GGA-PBE run on orthorhombic Cd3PSb (Cmme) finished: average volume per atom = 27.5 Å³/atom
GGA-PBEsol run on Y3TaO7 (Cmcm), at 16 GPa finished: harmonic mean of the directional hole effective masses = 1.868 mₑ
r²SCAN run on rhombohedral KCsH6GeO6 (R3) finished: mass per unit volume = 3.457 g/cc, mean nearest-neighbor separation = 1.275 Å, cell parameter a = 6.839 Å, ⟨d⟩ from the Ge site to its 6 NNs = 1.917 Å
LDA run on tetragonal SnCuO2 (P4mm) (remark: doubtful: it relaxed to a cell whose proportions differ from the given one's by over 8%) finished: D(E) averaged from about 0.2 eV below to about 0.2 eV above E_F = 0.469 states/eV per atom, average Fermi velocity = 3.330 10⁵ m/s
r²SCAN run on orthorhombic TiZrHf2O8 (C222), under uniaxial strain of -0.8% in the [001] direction finished: calculated minimum vertical band gap = 3.485 eV
GLLB-SC run on monoclinic VTaO5 (P2/m), +1% isotropic strain within the (001) plane (remark: doubtful) finished: electron effective mass m* = 1.86 mₑ
GGA-PBEsol run on trigonal ZnMnS2 (P-3m1) (remark: not the ground state) finished: mass per unit volume = 4.726 g/cc, mean nearest-neighbor separation = 2.525 Å, cell parameter a = 3.567 Å, lattice constant c = 5.882 Å, ⟨d⟩ from the S site to its 6 NNs = 2.530 Å
GGA-PBEsol run on rhombohedral ZnSiN2 (R-3m) finished: K_0 = 254 GPa